BaRhSi3 (I4mm); r²SCAN; interband ε2 at 3 eV: 12; interband ε2 at 5 eV: 8.3
Sr1 Y1 Zn2 (P4/mmm); r²SCAN; zinc electric field gradient (Vzz): -0.60 ×10²¹ V/m²; asymmetry parameter η of the Zn EFG tensor: 0.00; magnitude of CQ(Zn): 1.77 MHz; position of the highest-frequency peak in the zinc NQR spectrum: 0.531 MHz